Relaxed structures from a DFT study of Ir(CH2CHCH2)3 adsorbed on Ir(111) precovered with 1.9 CH2CHCH2 per nm²

They can include metastable forms and reference structures, such as a clean host or a free molecule. Learned potentials proposed many of the starting structures, and made any amorphous part.

A slab (C9H15Ir150), relaxed in rev-vdW-DF2 with the first 100 atoms held:
174
Lattice="13.643 0 0 -6.8215 11.8152 0 0 0 30" pbc="T T F"
Ir 1.364 0.788 6
Ir 4.093 0.788 6
Ir 6.821 0.788 6
Ir 9.55 0.788 6
Ir 12.279 0.788 6
Ir 0 3.151 6
Ir 2.729 3.151 6
Ir 5.457 3.151 6
Ir 8.186 3.151 6
Ir 10.914 3.151 6
Ir -1.364 5.514 6
Ir 1.364 5.514 6
Ir 4.093 5.514 6
Ir 6.822 5.514 6
Ir 9.55 5.514 6
Ir -2.729 7.877 6
Ir 0 7.877 6
Ir 2.729 7.877 6
Ir 5.457 7.877 6
Ir 8.186 7.877 6
Ir -4.093 10.24 6
Ir -1.364 10.24 6
Ir 1.364 10.24 6
Ir 4.093 10.24 6
Ir 6.822 10.24 6
Ir 0 0 8.228
Ir 2.729 0 8.228
Ir 5.457 0 8.228
Ir 8.186 0 8.228
Ir 10.914 0 8.228
Ir -1.364 2.363 8.228
Ir 1.364 2.363 8.228
Ir 4.093 2.363 8.228
Ir 6.822 2.363 8.228
Ir 9.55 2.363 8.228
Ir -2.729 4.726 8.228
Ir 0 4.726 8.228
Ir 2.729 4.726 8.228
Ir 5.457 4.726 8.228
Ir 8.186 4.726 8.228
Ir -4.093 7.089 8.228
Ir -1.364 7.089 8.228
Ir 1.364 7.089 8.228
Ir 4.093 7.089 8.228
Ir 6.821 7.089 8.228
Ir -5.457 9.452 8.228
Ir -2.729 9.452 8.228
Ir 0 9.452 8.228
Ir 2.729 9.452 8.228
Ir 5.457 9.452 8.228
Ir 0 1.575 10.456
Ir 2.729 1.575 10.456
Ir 5.457 1.575 10.456
Ir 8.186 1.575 10.456
Ir 10.914 1.575 10.456
Ir -1.364 3.938 10.456
Ir 1.364 3.938 10.456
Ir 4.093 3.938 10.456
Ir 6.822 3.938 10.456
Ir 9.55 3.938 10.456
Ir -2.729 6.301 10.456
Ir 0 6.301 10.456
Ir 2.729 6.301 10.456
Ir 5.457 6.301 10.456
Ir 8.186 6.301 10.456
Ir -4.093 8.665 10.456
Ir -1.364 8.665 10.456
Ir 1.364 8.665 10.456
Ir 4.093 8.665 10.456
Ir 6.821 8.665 10.456
Ir -5.457 11.027 10.456
Ir -2.729 11.027 10.456
Ir 0 11.027 10.456
Ir 2.729 11.027 10.456
Ir 5.457 11.027 10.456
Ir 1.364 0.788 12.684
Ir 4.093 0.788 12.684
Ir 6.821 0.788 12.684
Ir 9.55 0.788 12.684
Ir 12.279 0.788 12.684
Ir 0 3.151 12.684
Ir 2.729 3.151 12.684
Ir 5.457 3.151 12.684
Ir 8.186 3.151 12.684
Ir 10.914 3.151 12.684
Ir -1.364 5.514 12.684
Ir 1.364 5.514 12.684
Ir 4.093 5.514 12.684
Ir 6.822 5.514 12.684
Ir 9.55 5.514 12.684
Ir -2.729 7.877 12.684
Ir 0 7.877 12.684
Ir 2.729 7.877 12.684
Ir 5.457 7.877 12.684
Ir 8.186 7.877 12.684
Ir -4.093 10.24 12.684
Ir -1.364 10.24 12.684
Ir 1.364 10.24 12.684
Ir 4.093 10.24 12.684
Ir 6.822 10.24 12.684
Ir -0.003 0.011 14.904
Ir 2.732 0.003 14.887
Ir 5.458 0.02 14.923
Ir 8.189 -0.001 14.887
Ir 10.919 0.005 14.904
Ir 1.349 2.356 14.924
Ir 4.102 2.37 14.928
Ir 6.816 2.361 14.905
Ir 9.568 2.353 14.924
Ir 12.282 2.352 14.927
Ir -2.723 4.721 14.887
Ir 0.005 4.742 14.923
Ir 2.743 4.716 14.925
Ir 5.453 4.715 14.902
Ir 8.178 4.717 14.908
Ir -4.09 7.09 14.89
Ir -1.352 7.085 14.903
Ir 1.353 7.093 14.926
Ir 4.088 7.086 14.888
Ir 6.823 7.087 14.889
Ir -2.717 9.447 14.909
Ir 0.005 9.447 14.905
Ir 2.713 9.44 14.925
Ir -5.457 9.452 14.89
Ir 5.455 9.464 14.908
Ir 2.709 1.54 17.065
Ir 8.186 1.56 17.069
Ir 1.367 3.938 17.067
Ir -1.384 3.971 17.068
Ir 6.863 3.966 17.073
Ir 9.551 3.958 17.076
Ir -2.754 6.298 17.07
Ir 2.765 6.306 17.065
Ir 5.467 6.325 17.071
Ir 8.187 6.312 17.082
Ir -4.103 8.66 17.08
Ir -1.404 8.685 17.071
Ir 4.111 8.652 17.078
Ir 6.83 8.661 17.08
Ir -5.442 11.008 17.071
Ir -2.743 11.015 17.077
Ir 0.012 11.038 17.068
Ir 2.717 11.035 17.071
Ir 5.459 10.978 17.073
Ir 5.457 1.539 17.195
Ir 0.026 1.589 17.198
Ir 10.881 1.594 17.194
Ir 4.071 3.956 17.197
Ir -0.004 6.274 17.195
Ir 1.393 8.684 17.198
C 12.301 0.936 19.294
C -0.071 1.603 19.346
C 11.018 1.587 19.339
C 5.391 1.672 19.336
C 5.31 3.11 19.293
C 4.095 3.873 19.347
C 0.061 6.364 19.342
C 0.126 7.8 19.296
C 1.333 8.581 19.345
H 6.257 3.668 19.388
H -0.829 8.347 19.39
H 5.487 11.651 19.388
H 0.764 1.007 19.73
H 10.193 0.981 19.726
H 4.5 1.156 19.711
H 6.329 1.265 19.726
H -0.087 2.634 19.716
H 11.018 2.618 19.711
H 3.21 3.341 19.713
H 4.19 4.895 19.729
H -0.873 5.945 19.73
H 0.961 5.859 19.712
H 2.225 8.063 19.713
H 1.224 9.6 19.729

A slab (C9H15Ir150), relaxed in rev-vdW-DF2 with the first 100 atoms held:
174
Lattice="13.643 0 0 -6.8215 11.8152 0 0 0 30" pbc="T T F"
Ir 1.364 0.788 6
Ir 4.093 0.788 6
Ir 6.821 0.788 6
Ir 9.55 0.788 6
Ir 12.279 0.788 6
Ir 0 3.151 6
Ir 2.729 3.151 6
Ir 5.457 3.151 6
Ir 8.186 3.151 6
Ir 10.914 3.151 6
Ir -1.364 5.514 6
Ir 1.364 5.514 6
Ir 4.093 5.514 6
Ir 6.822 5.514 6
Ir 9.55 5.514 6
Ir -2.729 7.877 6
Ir 0 7.877 6
Ir 2.729 7.877 6
Ir 5.457 7.877 6
Ir 8.186 7.877 6
Ir -4.093 10.24 6
Ir -1.364 10.24 6
Ir 1.364 10.24 6
Ir 4.093 10.24 6
Ir 6.822 10.24 6
Ir 0 0 8.228
Ir 2.729 0 8.228
Ir 5.457 0 8.228
Ir 8.186 0 8.228
Ir 10.914 0 8.228
Ir -1.364 2.363 8.228
Ir 1.364 2.363 8.228
Ir 4.093 2.363 8.228
Ir 6.822 2.363 8.228
Ir 9.55 2.363 8.228
Ir -2.729 4.726 8.228
Ir 0 4.726 8.228
Ir 2.729 4.726 8.228
Ir 5.457 4.726 8.228
Ir 8.186 4.726 8.228
Ir -4.093 7.089 8.228
Ir -1.364 7.089 8.228
Ir 1.364 7.089 8.228
Ir 4.093 7.089 8.228
Ir 6.821 7.089 8.228
Ir -5.457 9.452 8.228
Ir -2.729 9.452 8.228
Ir 0 9.452 8.228
Ir 2.729 9.452 8.228
Ir 5.457 9.452 8.228
Ir 0 1.575 10.456
Ir 2.729 1.575 10.456
Ir 5.457 1.575 10.456
Ir 8.186 1.575 10.456
Ir 10.914 1.575 10.456
Ir -1.364 3.938 10.456
Ir 1.364 3.938 10.456
Ir 4.093 3.938 10.456
Ir 6.822 3.938 10.456
Ir 9.55 3.938 10.456
Ir -2.729 6.301 10.456
Ir 0 6.301 10.456
Ir 2.729 6.301 10.456
Ir 5.457 6.301 10.456
Ir 8.186 6.301 10.456
Ir -4.093 8.665 10.456
Ir -1.364 8.665 10.456
Ir 1.364 8.665 10.456
Ir 4.093 8.665 10.456
Ir 6.821 8.665 10.456
Ir -5.457 11.027 10.456
Ir -2.729 11.027 10.456
Ir 0 11.027 10.456
Ir 2.729 11.027 10.456
Ir 5.457 11.027 10.456
Ir 1.364 0.788 12.684
Ir 4.093 0.788 12.684
Ir 6.821 0.788 12.684
Ir 9.55 0.788 12.684
Ir 12.279 0.788 12.684
Ir 0 3.151 12.684
Ir 2.729 3.151 12.684
Ir 5.457 3.151 12.684
Ir 8.186 3.151 12.684
Ir 10.914 3.151 12.684
Ir -1.364 5.514 12.684
Ir 1.364 5.514 12.684
Ir 4.093 5.514 12.684
Ir 6.822 5.514 12.684
Ir 9.55 5.514 12.684
Ir -2.729 7.877 12.684
Ir 0 7.877 12.684
Ir 2.729 7.877 12.684
Ir 5.457 7.877 12.684
Ir 8.186 7.877 12.684
Ir -4.093 10.24 12.684
Ir -1.364 10.24 12.684
Ir 1.364 10.24 12.684
Ir 4.093 10.24 12.684
Ir 6.822 10.24 12.684
Ir 2.719 0.006 14.925
Ir 5.459 -0.001 14.89
Ir 8.185 0.004 14.908
Ir 10.912 0.003 14.892
Ir -1.361 2.359 14.902
Ir 1.376 2.353 14.906
Ir 4.088 2.362 14.91
Ir 6.827 2.372 14.926
Ir 9.534 2.359 14.905
Ir 0.006 4.723 14.89
Ir 2.732 4.733 14.913
Ir 5.472 4.712 14.928
Ir 8.174 4.719 14.907
Ir 10.907 4.722 14.899
Ir -4.095 7.092 14.895
Ir -1.357 7.092 14.888
Ir 1.375 7.095 14.928
Ir 4.08 7.081 14.907
Ir 6.819 7.085 14.894
Ir 0.02 9.44 14.925
Ir 2.718 9.447 14.907
Ir 5.455 9.449 14.9
Ir -5.457 9.476 14.925
Ir -2.73 9.457 14.892
Ir -6.81 11.812 14.905
Ir 5.431 1.546 17.063
Ir -0.044 1.594 17.062
Ir 10.918 1.573 17.075
Ir -1.369 3.939 17.081
Ir 1.351 3.943 17.071
Ir 4.08 3.942 17.07
Ir 9.582 3.968 17.059
Ir -2.732 6.309 17.081
Ir -0.04 6.277 17.065
Ir 5.462 6.318 17.072
Ir 8.186 6.327 17.074
Ir 6.806 8.649 17.076
Ir -4.08 8.653 17.074
Ir -1.386 8.653 17.071
Ir 4.125 8.693 17.064
Ir -2.698 11.004 17.067
Ir -0.011 11.039 17.069
Ir 2.738 11.048 17.072
Ir 5.439 11.027 17.07
Ir 2.745 1.585 17.181
Ir 8.179 1.554 17.177
Ir 2.718 6.279 17.176
Ir 6.809 3.958 17.267
Ir 1.349 8.678 17.264
Ir -5.466 11.01 17.26
C 1.388 0.369 19.291
C 2.533 1.287 19.281
C 8.02 1.891 19.276
C 7.798 3.341 19.291
C 2.541 6.618 19.273
C 2.32 8.07 19.288
H 0.399 0.825 19.445
C 6.527 3.973 19.415
C 1.051 8.704 19.413
H 3.21 8.695 19.45
C -5.346 10.768 19.411
H 8.687 3.969 19.451
H 3.458 0.845 19.675
H 7.175 1.31 19.67
H 8.972 1.59 19.731
H 2.315 2.261 19.737
H 5.67 3.356 19.703
H 1.695 6.037 19.663
H 3.489 6.318 19.739
H 0.19 8.091 19.696
H -4.386 10.331 19.7
H 6.492 5.002 19.781
H 1.018 9.734 19.776
H 7.421 10.223 19.772

A slab (C9H15Ir150), relaxed in rev-vdW-DF2 with the first 100 atoms held:
174
Lattice="13.643 0 0 -6.8215 11.8152 0 0 0 30" pbc="T T F"
Ir 1.364 0.788 6
Ir 4.093 0.788 6
Ir 6.821 0.788 6
Ir 9.55 0.788 6
Ir 12.279 0.788 6
Ir 0 3.151 6
Ir 2.729 3.151 6
Ir 5.457 3.151 6
Ir 8.186 3.151 6
Ir 10.914 3.151 6
Ir -1.364 5.514 6
Ir 1.364 5.514 6
Ir 4.093 5.514 6
Ir 6.822 5.514 6
Ir 9.55 5.514 6
Ir -2.729 7.877 6
Ir 0 7.877 6
Ir 2.729 7.877 6
Ir 5.457 7.877 6
Ir 8.186 7.877 6
Ir -4.093 10.24 6
Ir -1.364 10.24 6
Ir 1.364 10.24 6
Ir 4.093 10.24 6
Ir 6.822 10.24 6
Ir 0 0 8.228
Ir 2.729 0 8.228
Ir 5.457 0 8.228
Ir 8.186 0 8.228
Ir 10.914 0 8.228
Ir -1.364 2.363 8.228
Ir 1.364 2.363 8.228
Ir 4.093 2.363 8.228
Ir 6.822 2.363 8.228
Ir 9.55 2.363 8.228
Ir -2.729 4.726 8.228
Ir 0 4.726 8.228
Ir 2.729 4.726 8.228
Ir 5.457 4.726 8.228
Ir 8.186 4.726 8.228
Ir -4.093 7.089 8.228
Ir -1.364 7.089 8.228
Ir 1.364 7.089 8.228
Ir 4.093 7.089 8.228
Ir 6.821 7.089 8.228
Ir -5.457 9.452 8.228
Ir -2.729 9.452 8.228
Ir 0 9.452 8.228
Ir 2.729 9.452 8.228
Ir 5.457 9.452 8.228
Ir 0 1.575 10.456
Ir 2.729 1.575 10.456
Ir 5.457 1.575 10.456
Ir 8.186 1.575 10.456
Ir 10.914 1.575 10.456
Ir -1.364 3.938 10.456
Ir 1.364 3.938 10.456
Ir 4.093 3.938 10.456
Ir 6.822 3.938 10.456
Ir 9.55 3.938 10.456
Ir -2.729 6.301 10.456
Ir 0 6.301 10.456
Ir 2.729 6.301 10.456
Ir 5.457 6.301 10.456
Ir 8.186 6.301 10.456
Ir -4.093 8.665 10.456
Ir -1.364 8.665 10.456
Ir 1.364 8.665 10.456
Ir 4.093 8.665 10.456
Ir 6.821 8.665 10.456
Ir -5.457 11.027 10.456
Ir -2.729 11.027 10.456
Ir 0 11.027 10.456
Ir 2.729 11.027 10.456
Ir 5.457 11.027 10.456
Ir 1.364 0.788 12.684
Ir 4.093 0.788 12.684
Ir 6.821 0.788 12.684
Ir 9.55 0.788 12.684
Ir 12.279 0.788 12.684
Ir 0 3.151 12.684
Ir 2.729 3.151 12.684
Ir 5.457 3.151 12.684
Ir 8.186 3.151 12.684
Ir 10.914 3.151 12.684
Ir -1.364 5.514 12.684
Ir 1.364 5.514 12.684
Ir 4.093 5.514 12.684
Ir 6.822 5.514 12.684
Ir 9.55 5.514 12.684
Ir -2.729 7.877 12.684
Ir 0 7.877 12.684
Ir 2.729 7.877 12.684
Ir 5.457 7.877 12.684
Ir 8.186 7.877 12.684
Ir -4.093 10.24 12.684
Ir -1.364 10.24 12.684
Ir 1.364 10.24 12.684
Ir 4.093 10.24 12.684
Ir 6.822 10.24 12.684
Ir 2.72 0.008 14.924
Ir 5.453 0.001 14.892
Ir -1.359 2.362 14.903
Ir 1.374 2.357 14.908
Ir 4.07 2.353 14.931
Ir 6.818 2.364 14.895
Ir 9.55 2.371 14.901
Ir -2.732 4.742 14.904
Ir 0 4.727 14.889
Ir 2.731 4.732 14.909
Ir 5.458 4.73 14.893
Ir 8.187 4.74 14.907
Ir -1.367 7.088 14.905
Ir 1.372 7.097 14.927
Ir 4.082 7.086 14.906
Ir 6.842 7.081 14.93
Ir 9.546 7.079 14.926
Ir 0.021 9.439 14.926
Ir 2.72 9.443 14.907
Ir 5.457 9.446 14.903
Ir -5.455 9.457 14.908
Ir -2.726 9.452 14.89
Ir -6.806 11.812 14.904
Ir 1.364 11.809 14.889
Ir 4.098 11.814 14.893
Ir -0.04 1.601 17.063
Ir 5.475 1.572 17.077
Ir 8.181 1.572 17.08
Ir 10.909 1.575 17.08
Ir -1.363 3.935 17.075
Ir 6.803 3.927 17.073
Ir 9.541 3.894 17.06
Ir 1.352 3.953 17.065
Ir 4.106 3.959 17.075
Ir -0.029 6.271 17.063
Ir 5.446 6.292 17.073
Ir -4.078 8.702 17.062
Ir -1.378 8.671 17.066
Ir 4.125 8.696 17.061
Ir 6.807 8.679 17.073
Ir -2.692 11.014 17.067
Ir 5.445 11.033 17.076
Ir 0.002 11.056 17.073
Ir 2.728 11.055 17.073
Ir -2.715 6.32 17.181
Ir 2.721 6.281 17.183
Ir -5.458 11.007 17.177
Ir 2.74 1.593 17.256
Ir 8.163 6.304 17.267
Ir 1.355 8.684 17.267
C 1.717 0.96 19.29
C 9.189 5.761 19.292
C -3.087 6.295 19.278
C 2.538 6.626 19.278
C 2.311 8.078 19.293
C -5.308 11.324 19.281
H 0.817 1.576 19.437
C 2.979 1.609 19.408
C 8.007 6.545 19.415
C 1.037 8.702 19.412
H 9.092 4.677 19.454
H 3.197 8.706 19.463
H 3.842 1.007 19.706
H -2.352 5.622 19.737
H 1.693 6.042 19.666
H 3.486 6.328 19.745
H -3.007 7.317 19.672
H 8.112 7.596 19.7
H 0.18 8.081 19.69
H -4.454 10.753 19.671
H -6.256 11.011 19.735
H 2.997 2.64 19.771
H 7.098 6.062 19.78
H 0.992 9.731 19.776

A slab (C18H30Ir151), relaxed in rev-vdW-DF2 with the first 100 atoms held:
199
Lattice="13.643 0 0 -6.8215 11.8152 0 0 0 32.5" pbc="T T F"
Ir 1.364 0.788 6
Ir 4.093 0.788 6
Ir 6.821 0.788 6
Ir 9.55 0.788 6
Ir 12.279 0.788 6
Ir 0 3.151 6
Ir 2.729 3.151 6
Ir 5.457 3.151 6
Ir 8.186 3.151 6
Ir 10.914 3.151 6
Ir -1.364 5.514 6
Ir 1.364 5.514 6
Ir 4.093 5.514 6
Ir 6.822 5.514 6
Ir 9.55 5.514 6
Ir -2.729 7.877 6
Ir 0 7.877 6
Ir 2.729 7.877 6
Ir 5.457 7.877 6
Ir 8.186 7.877 6
Ir -4.093 10.24 6
Ir -1.364 10.24 6
Ir 1.364 10.24 6
Ir 4.093 10.24 6
Ir 6.822 10.24 6
Ir 0 0 8.228
Ir 2.729 0 8.228
Ir 5.457 0 8.228
Ir 8.186 0 8.228
Ir 10.914 0 8.228
Ir -1.364 2.363 8.228
Ir 1.364 2.363 8.228
Ir 4.093 2.363 8.228
Ir 6.822 2.363 8.228
Ir 9.55 2.363 8.228
Ir -2.729 4.726 8.228
Ir 0 4.726 8.228
Ir 2.729 4.726 8.228
Ir 5.457 4.726 8.228
Ir 8.186 4.726 8.228
Ir -4.093 7.089 8.228
Ir -1.364 7.089 8.228
Ir 1.364 7.089 8.228
Ir 4.093 7.089 8.228
Ir 6.821 7.089 8.228
Ir -5.457 9.452 8.228
Ir -2.729 9.452 8.228
Ir 0 9.452 8.228
Ir 2.729 9.452 8.228
Ir 5.457 9.452 8.228
Ir 0 1.575 10.456
Ir 2.729 1.575 10.456
Ir 5.457 1.575 10.456
Ir 8.186 1.575 10.456
Ir 10.914 1.575 10.456
Ir -1.364 3.938 10.456
Ir 1.364 3.938 10.456
Ir 4.093 3.938 10.456
Ir 6.822 3.938 10.456
Ir 9.55 3.938 10.456
Ir -2.729 6.301 10.456
Ir 0 6.301 10.456
Ir 2.729 6.301 10.456
Ir 5.457 6.301 10.456
Ir 8.186 6.301 10.456
Ir -4.093 8.665 10.456
Ir -1.364 8.665 10.456
Ir 1.364 8.665 10.456
Ir 4.093 8.665 10.456
Ir 6.821 8.665 10.456
Ir -5.457 11.027 10.456
Ir -2.729 11.027 10.456
Ir 0 11.027 10.456
Ir 2.729 11.027 10.456
Ir 5.457 11.027 10.456
Ir 1.364 0.788 12.684
Ir 4.093 0.788 12.684
Ir 6.821 0.788 12.684
Ir 9.55 0.788 12.684
Ir 12.279 0.788 12.684
Ir 0 3.151 12.684
Ir 2.729 3.151 12.684
Ir 5.457 3.151 12.684
Ir 8.186 3.151 12.684
Ir 10.914 3.151 12.684
Ir -1.364 5.514 12.684
Ir 1.364 5.514 12.684
Ir 4.093 5.514 12.684
Ir 6.822 5.514 12.684
Ir 9.55 5.514 12.684
Ir -2.729 7.877 12.684
Ir 0 7.877 12.684
Ir 2.729 7.877 12.684
Ir 5.457 7.877 12.684
Ir 8.186 7.877 12.684
Ir -4.093 10.24 12.684
Ir -1.364 10.24 12.684
Ir 1.364 10.24 12.684
Ir 4.093 10.24 12.684
Ir 6.822 10.24 12.684
Ir 0.001 0.006 14.914
Ir 8.183 0.011 14.904
Ir 10.915 0.001 14.886
Ir -1.359 2.374 14.923
Ir 1.351 2.355 14.903
Ir 4.095 2.361 14.886
Ir 6.83 2.369 14.922
Ir 9.541 2.365 14.899
Ir -2.715 4.716 14.93
Ir -0.008 4.721 14.904
Ir 2.725 4.729 14.908
Ir 5.477 4.713 14.916
Ir 8.182 4.723 14.905
Ir -4.09 7.109 14.924
Ir -1.363 7.09 14.886
Ir 1.379 7.095 14.93
Ir 4.084 7.084 14.901
Ir 6.828 7.088 14.884
Ir -5.45 9.447 14.904
Ir 2.713 9.446 14.904
Ir 5.44 9.445 14.918
Ir -2.741 9.457 14.921
Ir -0.001 9.453 14.894
Ir -4.087 11.807 14.901
Ir -1.371 11.807 14.905
Ir 9.562 3.959 17.049
Ir 10.889 1.548 17.059
Ir 2.733 1.581 17.068
Ir 5.418 1.563 17.063
Ir 4.082 3.919 17.06
Ir 1.394 3.955 17.053
Ir -2.713 6.316 17.068
Ir -0.02 6.309 17.074
Ir 5.48 6.316 17.057
Ir 8.165 6.312 17.071
Ir -1.339 8.645 17.061
Ir 4.104 8.675 17.107
Ir 6.814 8.654 17.07
Ir -5.489 11.039 17.053
Ir -0.002 11.025 17.057
Ir 2.735 11.05 17.065
Ir 5.449 11.033 17.075
Ir -0.007 1.556 17.182
Ir 8.178 1.556 17.181
Ir 2.747 6.286 17.155
Ir 1.35 8.688 17.175
Ir -2.713 11.035 17.181
Ir -1.378 3.955 17.299
Ir 6.807 3.951 17.299
Ir -4.104 8.654 17.299
H 3.806 8.528 19.14
C -0.183 1.912 19.274
C 7.994 1.907 19.275
C -0.44 3.363 19.298
C 7.742 3.359 19.301
C 2.861 6.51 19.313
C 1.622 8.697 19.297
C -4.066 9.776 19.303
C -2.929 10.712 19.276
C -1.728 3.96 19.433
C 6.457 3.962 19.433
C -3.958 8.362 19.438
H 0.435 4.003 19.48
H 8.615 4.002 19.483
H -5.056 10.221 19.476
H 3.765 5.936 19.582
C 2.891 7.976 19.563
H 1.646 9.746 19.623
H 7.156 1.311 19.664
H 12.628 1.312 19.668
H 0.771 1.635 19.741
H 8.943 1.619 19.747
H 5.607 3.328 19.703
H 11.077 3.312 19.709
H 1.954 6.03 19.704
H -2.986 7.939 19.712
H 0.747 8.186 19.728
H -1.997 10.281 19.666
H -3.153 11.681 19.743
H -1.798 4.984 19.808
H 6.401 4.987 19.808
H 8.821 7.805 19.809
H 6 7.326 19.92
H 5.82 8.993 20.672
C 5.687 7.911 20.792
H 0.997 6.87 21.626
Ir 3.685 7.597 21.552
H 1.47 9.331 21.931
C 5.724 7.335 22.103
H 6.052 6.308 22.281
C 1.744 7.217 22.344
C 2.018 8.599 22.527
H 2.656 5.265 22.676
C 2.692 6.322 22.954
C 5.076 8.106 23.12
H 5.174 9.197 23.112
H 2.392 8.963 23.486
H 3.018 6.509 23.981
H 4.949 7.667 24.113

A slab (C18H30Ir151), relaxed in rev-vdW-DF2 with the first 100 atoms held:
199
Lattice="13.643 0 0 -6.8215 11.8152 0 0 0 32.5" pbc="T T F"
Ir 1.364 0.788 6
Ir 4.093 0.788 6
Ir 6.821 0.788 6
Ir 9.55 0.788 6
Ir 12.279 0.788 6
Ir 0 3.151 6
Ir 2.729 3.151 6
Ir 5.457 3.151 6
Ir 8.186 3.151 6
Ir 10.914 3.151 6
Ir -1.364 5.514 6
Ir 1.364 5.514 6
Ir 4.093 5.514 6
Ir 6.822 5.514 6
Ir 9.55 5.514 6
Ir -2.729 7.877 6
Ir 0 7.877 6
Ir 2.729 7.877 6
Ir 5.457 7.877 6
Ir 8.186 7.877 6
Ir -4.093 10.24 6
Ir -1.364 10.24 6
Ir 1.364 10.24 6
Ir 4.093 10.24 6
Ir 6.822 10.24 6
Ir 0 0 8.228
Ir 2.729 0 8.228
Ir 5.457 0 8.228
Ir 8.186 0 8.228
Ir 10.914 0 8.228
Ir -1.364 2.363 8.228
Ir 1.364 2.363 8.228
Ir 4.093 2.363 8.228
Ir 6.822 2.363 8.228
Ir 9.55 2.363 8.228
Ir -2.729 4.726 8.228
Ir 0 4.726 8.228
Ir 2.729 4.726 8.228
Ir 5.457 4.726 8.228
Ir 8.186 4.726 8.228
Ir -4.093 7.089 8.228
Ir -1.364 7.089 8.228
Ir 1.364 7.089 8.228
Ir 4.093 7.089 8.228
Ir 6.821 7.089 8.228
Ir -5.457 9.452 8.228
Ir -2.729 9.452 8.228
Ir 0 9.452 8.228
Ir 2.729 9.452 8.228
Ir 5.457 9.452 8.228
Ir 0 1.575 10.456
Ir 2.729 1.575 10.456
Ir 5.457 1.575 10.456
Ir 8.186 1.575 10.456
Ir 10.914 1.575 10.456
Ir -1.364 3.938 10.456
Ir 1.364 3.938 10.456
Ir 4.093 3.938 10.456
Ir 6.822 3.938 10.456
Ir 9.55 3.938 10.456
Ir -2.729 6.301 10.456
Ir 0 6.301 10.456
Ir 2.729 6.301 10.456
Ir 5.457 6.301 10.456
Ir 8.186 6.301 10.456
Ir -4.093 8.665 10.456
Ir -1.364 8.665 10.456
Ir 1.364 8.665 10.456
Ir 4.093 8.665 10.456
Ir 6.821 8.665 10.456
Ir -5.457 11.027 10.456
Ir -2.729 11.027 10.456
Ir 0 11.027 10.456
Ir 2.729 11.027 10.456
Ir 5.457 11.027 10.456
Ir 1.364 0.788 12.684
Ir 4.093 0.788 12.684
Ir 6.821 0.788 12.684
Ir 9.55 0.788 12.684
Ir 12.279 0.788 12.684
Ir 0 3.151 12.684
Ir 2.729 3.151 12.684
Ir 5.457 3.151 12.684
Ir 8.186 3.151 12.684
Ir 10.914 3.151 12.684
Ir -1.364 5.514 12.684
Ir 1.364 5.514 12.684
Ir 4.093 5.514 12.684
Ir 6.822 5.514 12.684
Ir 9.55 5.514 12.684
Ir -2.729 7.877 12.684
Ir 0 7.877 12.684
Ir 2.729 7.877 12.684
Ir 5.457 7.877 12.684
Ir 8.186 7.877 12.684
Ir -4.093 10.24 12.684
Ir -1.364 10.24 12.684
Ir 1.364 10.24 12.684
Ir 4.093 10.24 12.684
Ir 6.822 10.24 12.684
Ir 0.001 0.019 14.922
Ir 5.465 0.008 14.913
Ir 8.182 0.006 14.909
Ir -1.366 2.376 14.905
Ir 1.365 2.373 14.901
Ir 4.115 2.352 14.917
Ir 6.824 2.352 14.911
Ir 9.541 2.36 14.904
Ir 0.004 4.71 14.933
Ir 2.721 4.721 14.903
Ir 5.457 4.724 14.888
Ir 8.185 4.735 14.912
Ir 10.914 4.723 14.896
Ir -1.364 7.083 14.887
Ir 1.371 7.093 14.905
Ir 4.091 7.109 14.912
Ir 6.83 7.09 14.899
Ir 9.541 7.096 14.92
Ir -5.449 9.449 14.902
Ir -2.743 9.438 14.926
Ir 0.004 9.445 14.906
Ir 2.727 9.44 14.914
Ir 5.442 9.444 14.927
Ir -4.085 11.809 14.883
Ir 4.095 11.812 14.884
Ir 6.812 8.687 17.049
Ir 0.001 1.561 17.117
Ir 2.736 1.551 17.055
Ir 10.9 1.557 17.063
Ir 9.552 3.939 17.056
Ir 4.103 3.95 17.066
Ir 6.815 3.977 17.06
Ir -2.696 6.287 17.059
Ir -0.009 6.314 17.077
Ir 2.73 6.268 17.058
Ir 5.456 6.285 17.061
Ir -1.349 8.647 17.07
Ir -5.443 11.037 17.068
Ir -2.735 11.033 17.069
Ir 0.003 10.996 17.054
Ir 5.456 11.033 17.078
Ir 2.737 11.055 17.057
Ir 8.198 1.563 17.169
Ir -1.399 3.938 17.176
Ir 1.395 3.931 17.162
Ir 8.192 6.285 17.181
Ir 1.345 8.648 17.179
Ir 5.444 1.578 17.311
Ir -4.081 8.677 17.3
Ir 4.111 8.668 17.313
H -0.012 1.847 19
C 7.811 1.566 19.269
C 6.424 2.06 19.31
C -1.274 3.646 19.293
C 1.233 3.701 19.293
C 8.356 6.642 19.276
C 8.621 8.092 19.303
C 1.777 8.621 19.27
C 3.163 9.125 19.308
C 5.267 1.24 19.443
C 4.325 8.309 19.436
C -3.733 8.684 19.434
C -0.011 2.903 19.521
H 6.3 3.135 19.503
H 7.754 8.743 19.486
H 3.28 10.198 19.51
H 11.477 3.098 19.627
H 2.179 3.219 19.611
H 1.675 7.593 19.646
H 5.4 0.183 19.696
H 7.923 0.543 19.656
H 8.529 2.252 19.738
H 1.149 4.711 19.717
H 9.185 6.038 19.672
H 7.4 6.368 19.742
H 4.202 7.25 19.684
H -2.887 8.043 19.7
H 4.35 1.691 19.831
H -1.242 4.644 19.757
H 5.241 8.766 19.82
H 1.056 9.293 19.756
H -3.666 9.709 19.809
H 13.445 0.025 19.926
H 2.254 0.426 19.851
C 1.757 0.402 20.83
C 0.364 0.187 20.854
Ir 0.629 2.221 21.431
H 2.386 0.147 21.687
H 12.247 0.493 22.113
C 13.342 0.475 22.106
H 0.958 4.828 22.061
C 0.189 4.117 22.382
H -0.83 4.507 22.353
H 0.149 0.122 23.043
H 2.685 3.088 22.998
C 1.806 2.515 23.304
C 0.526 3.126 23.358
H 2.009 1.66 23.953
H -0.252 2.71 24.005
